Calculated properties

| Formula | System | Method | Remark | Result |
|---|---|---|---|---|
| amorphous gallium-zinc oxide (1:2 Ga:Zn) | O atom (neighbours Zn at 1.86 Å (which has 4 O), Zn at 1.88 Å (4 O), Zn at 1.91 Å (4 O)), quenched sample no. 5, free of defects, convolved with a 1 eV broadening function, energies calibrated on the observed peak of ZnO | r²SCAN with a full core hole | not checked against measurements; a learned potential made the glass | peak cross-section of the O K-edge absorption (1st of 5 peaks) 0.96 Mb; peak cross-section of the O K-edge absorption (2nd of 5 peaks) 0.92 Mb; peak cross-section of the O K-edge absorption (3rd of 5 peaks) 0.57 Mb; peak cross-section of the O K-edge absorption (4th of 5 peaks) 0.44 Mb; peak cross-section of the O K-edge absorption (5th of 5 peaks) 0.45 Mb |
| amorphous In-Ga oxide (In:Ga = 2:1) | O atom (neighbours In at 2.02 Å (which has 5 O), In at 2.04 Å (5 O), In at 2.14 Å (6 O)), defect-free, quenched sample 6, 1 eV broadening, energy scale calibrated to ZnO's measured peak | r²SCAN with a full core hole | not checked against measurements; a learned potential made the glass | peak cross-section of the O K-edge absorption (1st of 4 peaks) 0.86 Mb; peak cross-section of the O K-edge absorption (2nd of 4 peaks) 0.78 Mb; peak cross-section of the O K-edge absorption (3rd of 4 peaks) 0.85 Mb; peak cross-section of the O K-edge absorption (4th of 4 peaks) 0.34 Mb |
| amorphous indium-zinc oxide (1:5 In:Zn) | O atom (neighbours Zn at 1.99 Å (which has 4 O), Zn at 2.02 Å (4 O), Zn at 2.05 Å (4 O), Zn at 2.20 Å (4 O)), quenched sample no. 5, free of defects, convolved with a 1 eV broadening function, energies calibrated on the observed peak of ZnO | r²SCAN with a full core hole | not checked against measurements; a learned potential made the glass | peak cross-section of the O K-edge absorption (1st of 3 peaks) 1.05 Mb; peak cross-section of the O K-edge absorption (2nd of 3 peaks) 1.09 Mb; peak cross-section of the O K-edge absorption (3rd of 3 peaks) 0.48 Mb |
| amorphous indium-zinc oxide (1:2 In:Zn) | O atom (neighbours Zn at 1.91 Å (which has 4 O), Zn at 2.00 Å (5 O), In at 2.11 Å (6 O), Zn at 2.40 Å (5 O)), quenched sample no. 3, free of defects, convolved with a 1 eV broadening function, energies calibrated on the observed peak of ZnO | LAK with a full core hole on r²SCAN geometries | not checked against measurements; a learned potential made the glass | peak cross-section of the O K-edge absorption (1st of 2 peaks) 1.03 Mb; peak cross-section of the O K-edge absorption (2nd of 2 peaks) 0.89 Mb |
| amorphous gallium-zinc oxide (1:5 Ga:Zn) | O atom (neighbours Zn at 1.92 Å (which has 4 O), Zn at 1.96 Å (4 O), Zn at 1.96 Å (4 O), Zn at 2.00 Å (4 O)), quenched sample no. 7, free of defects, convolved with a 1 eV broadening function, energies calibrated on the observed peak of ZnO | LAK with a full core hole on r²SCAN geometries | not checked against measurements; a learned potential made the glass | peak cross-section of the O K-edge absorption (1st of 4 peaks) 0.91 Mb; peak cross-section of the O K-edge absorption (2nd of 4 peaks) 1.07 Mb; peak cross-section of the O K-edge absorption (3rd of 4 peaks) 0.46 Mb; peak cross-section of the O K-edge absorption (4th of 4 peaks) 0.43 Mb |
| amorphous InGaZnO_x (In/Ga/Zn molar ratio 3/2/1) | O atom (neighbours Ga at 1.86 Å (which has 5 O), Zn at 2.01 Å (5 O), In at 2.13 Å (6 O)), quenched sample no. 2, free of defects, convolved with a 1 eV broadening function, energies calibrated on the observed peak of ZnO | LAK with a full core hole on r²SCAN geometries | not checked against measurements; a learned potential made the glass | peak cross-section of the O K-edge absorption (1st of 4 peaks) 0.80 Mb; peak cross-section of the O K-edge absorption (2nd of 4 peaks) 0.82 Mb; peak cross-section of the O K-edge absorption (3rd of 4 peaks) 0.89 Mb; peak cross-section of the O K-edge absorption (4th of 4 peaks) 0.36 Mb |
| amorphous gallium-zinc oxide (5:1 Ga:Zn) | O atom (of a hydroxyl; neighbours Ga at 1.91 Å (which has 4 O), Ga at 1.94 Å (5 O); H at 0.970 Å; 0.97 Å from the defect) at interstitial H (charge +1; as a hydroxyl; nearest metals Ga at 2.4 Å, Ga at 2.5 Å, Ga at 2.9 Å, Ga at 3.0 Å and Ga at 3.0 Å), smeared by 1 eV, energy axis anchored to the peak position measured for ZnO | r²SCAN with half a core hole | not checked against measurements; a learned potential made the glass | peak cross-section of the O K-edge absorption (1st of 2 peaks) 1.39 Mb; peak cross-section of the O K-edge absorption (2nd of 2 peaks) 0.92 Mb |
| amorphous InGaZnO_x (In/Ga/Zn molar ratio 2/3/1) | O atom (neighbours Ga at 1.83 Å (which has 4 O), Ga at 1.87 Å (4 O), In at 2.00 Å (5 O)), quenched sample no. 4, free of defects, convolved with a 1 eV broadening function, energies calibrated on the observed peak of ZnO | r²SCAN with half a core hole | not checked against measurements; a learned potential made the glass | peak cross-section of the O K-edge absorption (1st of 2 peaks) 1.40 Mb; peak cross-section of the O K-edge absorption (2nd of 2 peaks) 0.74 Mb |
| amorphous InGaZnO_x (In/Ga/Zn molar ratio 2/1/1) | O atom (neighbours In at 2.10 Å (which has 6 O), Zn at 2.11 Å (4 O), In at 2.13 Å (6 O), In at 2.15 Å (5 O)), quenched sample no. 7, free of defects, convolved with a 1 eV broadening function, energies calibrated on the observed peak of ZnO | r²SCAN with a full core hole | not checked against measurements; a learned potential made the glass | peak cross-section of the O K-edge absorption (1st of 2 peaks) 0.87 Mb; peak cross-section of the O K-edge absorption (2nd of 2 peaks) 0.91 Mb |
| amorphous indium-gallium oxide (1:2 In:Ga) | O atom (neighbours Ga at 1.87 Å (which has 4 O), In at 2.06 Å (7 O), In at 2.18 Å (6 O); 3.84 Å from the defect) at an O vacancy (charge 0; the missing O was bonded to 1 In and 2 Ga; nearest metals Ga at 1.5 Å, In at 1.5 Å, Ga at 2.5 Å, Ga at 3.3 Å and In at 3.4 Å), smeared by 1 eV, energy axis anchored to the peak position measured for ZnO | r²SCAN with half a core hole | not checked against measurements; a learned potential made the glass | peak cross-section of the O K-edge absorption (1st of 3 peaks) 1.06 Mb; peak cross-section of the O K-edge absorption (2nd of 3 peaks) 0.95 Mb; peak cross-section of the O K-edge absorption (3rd of 3 peaks) 0.93 Mb |
| amorphous In-Ga-Zn oxide (In:Ga:Zn = 5:1:6) | O atom (neighbours In at 2.11 Å (which has 5 O), In at 2.16 Å (5 O), In at 2.19 Å (6 O), Zn at 2.19 Å (5 O)), defect-free, quenched sample 5, 1 eV broadening, energy scale calibrated to ZnO's measured peak | r²SCAN with a full core hole | not checked against measurements; a learned potential made the glass | peak cross-section of the O K-edge absorption (1st of 2 peaks) 1.32 Mb; peak cross-section of the O K-edge absorption (2nd of 2 peaks) 0.70 Mb |
| amorphous indium-zinc oxide (2:1 In:Zn) | O atom (neighbours In at 2.14 Å (which has 5 O), In at 2.16 Å (5 O), In at 2.30 Å (6 O), In at 2.33 Å (6 O)), quenched sample no. 7, free of defects, convolved with a 1 eV broadening function, energies calibrated on the observed peak of ZnO | LAK with a full core hole on r²SCAN geometries | not checked against measurements; a learned potential made the glass | peak cross-section of the O K-edge absorption (1st of 2 peaks) 1.11 Mb; peak cross-section of the O K-edge absorption (2nd of 2 peaks) 0.69 Mb |
| amorphous InGaZnO_x (In/Ga/Zn molar ratio 2/2/1) | O atom (neighbours In at 2.02 Å (which has 5 O), In at 2.11 Å (6 O), In at 2.15 Å (6 O)), quenched sample no. 8, free of defects, convolved with a 1 eV broadening function, energies calibrated on the observed peak of ZnO | r²SCAN with a full core hole | not checked against measurements; a learned potential made the glass | peak cross-section of the O K-edge absorption (1st of 3 peaks) 1.03 Mb; peak cross-section of the O K-edge absorption (2nd of 3 peaks) 0.74 Mb; peak cross-section of the O K-edge absorption (3rd of 3 peaks) 0.41 Mb |
| amorphous InGaZnO_x (In/Ga/Zn molar ratio 1/3/6) | O atom (neighbours Ga at 1.85 Å (which has 4 O), Zn at 2.01 Å (3 O), Zn at 2.07 Å (5 O), Ga at 2.13 Å (5 O); 2.76 Å from the defect) at an O vacancy (charge 0; the missing O was bonded to 1 Ga and 3 Zn; nearest metals Zn at 1.7 Å, Zn at 1.7 Å, Zn at 1.9 Å, Ga at 2.1 Å and Ga at 3.3 Å), smeared by 1 eV, energy axis anchored to the peak position measured for ZnO | LAK with a full core hole on r²SCAN geometries | not checked against measurements; a learned potential made the glass | peak cross-section of the O K-edge absorption (1st of 3 peaks) 0.92 Mb; peak cross-section of the O K-edge absorption (2nd of 3 peaks) 0.90 Mb; peak cross-section of the O K-edge absorption (3rd of 3 peaks) 0.36 Mb |
| amorphous indium-gallium oxide (1:5 In:Ga) | O atom (neighbours Ga at 1.82 Å (which has 4 O), Ga at 1.96 Å (5 O), In at 2.04 Å (5 O)), quenched sample no. 3, free of defects, convolved with a 1 eV broadening function, energies calibrated on the observed peak of ZnO | r²SCAN with a full core hole | not checked against measurements; a learned potential made the glass | peak cross-section of the O K-edge absorption (1st of 2 peaks) 0.95 Mb; peak cross-section of the O K-edge absorption (2nd of 2 peaks) 0.97 Mb |
| amorphous gallium-zinc oxide (1:1 Ga:Zn) | O atom (neighbours Ga at 1.83 Å (which has 4 O), Ga at 1.90 Å (4 O), Zn at 1.98 Å (4 O); 3.75 Å from the defect) at an O vacancy (charge 0; the missing O was bonded to 2 Ga and 2 Zn; nearest metals Ga at 1.2 Å, Ga at 1.6 Å, Zn at 2.4 Å, Zn at 2.4 Å and Zn at 3.4 Å), smeared by 1 eV, energy axis anchored to the peak position measured for ZnO | LAK with a full core hole on r²SCAN geometries | not checked against measurements; a learned potential made the glass | peak cross-section of the O K-edge absorption (1st of 3 peaks) 0.94 Mb; peak cross-section of the O K-edge absorption (2nd of 3 peaks) 1.05 Mb; peak cross-section of the O K-edge absorption (3rd of 3 peaks) 0.41 Mb |
| low-density non-crystalline InGaZnO₄ (mass density 4.75 g/cm³) | O atom (of a hydroxyl; neighbours In at 2.18 Å (which has 5 O), In at 2.26 Å (5 O), In at 2.28 Å (5 O); H at 0.999 Å; 1.0 Å from the defect) at interstitial H (charge +1; as a hydroxyl; nearest metals In at 2.5 Å, In at 2.5 Å, Zn at 2.6 Å, In at 2.7 Å and In at 2.7 Å), smeared by 1 eV, energy axis anchored to the peak position measured for ZnO | r²SCAN with a full core hole | not checked against measurements; a learned potential made the glass | peak cross-section of the O K-edge absorption (1st of 2 peaks) 0.81 Mb; peak cross-section of the O K-edge absorption (2nd of 2 peaks) 1.23 Mb |
| amorphous InGaZnO_x (In/Ga/Zn molar ratio 3/1/1) | O atom (neighbours Zn at 1.84 Å (which has 4 O), Zn at 1.89 Å (4 O), In at 2.09 Å (6 O)), quenched sample no. 5, free of defects, convolved with a 1 eV broadening function, energies calibrated on the observed peak of ZnO | LAK with a full core hole on r²SCAN geometries | not checked against measurements; a learned potential made the glass | peak cross-section of the O K-edge absorption (1st of 3 peaks) 1.17 Mb; peak cross-section of the O K-edge absorption (2nd of 3 peaks) 0.46 Mb; peak cross-section of the O K-edge absorption (3rd of 3 peaks) 0.39 Mb |